First-principles data

When Ni4Pd3Cu3La2 [Cmmm] is calculated with vdW-DF-C09, the calculated band-gap energy is 0.00 eV.

When the TiZrSi(001) surface [I4/mmm] (7.3-Å-thick slab) is calculated with HSE12s, the work function Φ is 3.22 eV.

When a neutral missing oxygen atom (site 1 of 4) in WLuO4Cl [P-1] (28-atom host supercell, chemical potentials taken from the elemental phases) is calculated with vdW-DF (remark: doubtful: it includes the strain energy of another functional's geometry), the ΔEf is 5.40 eV.

We ran PBEsol on AlMgCo2 [I4/mmm] and found that its DOS within ~0.4 eV of EF is 1.114 states/eV per atom, its shear modulus (VRH average) is 97.01 GPa, its isotropic Young's modulus in the Voigt–Reuss–Hill (VRH) scheme is 239.1 GPa, its νH is 0.232, its longitudinal sound velocity vl (polycrystalline) is 6.918 km s⁻¹ and its transverse wave speed cT in a polycrystalline solid is 4.085 km s⁻¹.